Calculations on a (100) slab of ZrCu$_{2}$Zn (No. 225) (top layer a half layer of Cu, then ZrZn) with DFT (r2SCAN) yield an isotropic surface stress f (tensile positive) of 1.8 N/m.
With DFT (r2SCAN), we obtain for a (11-2) slab of Co$_{2}$Pt (No. 12) (top layer Co$_{2}$Pt, then Co$_{2}$Pt) a surface energy γ of 1.88 J/m².
With r2SCAN with HSE06 band edges, we obtain for a S-site vacancy in Bi$_{2}$O$_{2}$S (bismuth oxysulfide) (No. 58) (at the allowed chemical potentials that minimize its formation energy) (remark: further charges may be stable) a charge-state +2 formation energy (E$_{F}$ at the VB maximum) of -1.98 eV, a charge-state +1 formation energy (E$_{F}$ at the VB maximum) of -0.41 eV and a charge-state 0 formation energy (E$_{F}$ at the VB maximum) of 1.17 eV.
Calculations on a self-trapped hole (STH) in orthorhombic magnesium silicon nitride (No. 33) with DFT (r2SCAN) yield a polaron self-trapping energy of 0.12 eV, a trap level above the valence band edge of 0.74 eV, a lattice deformation energy of 0.62 eV and a hopping barrier of 0.05 eV.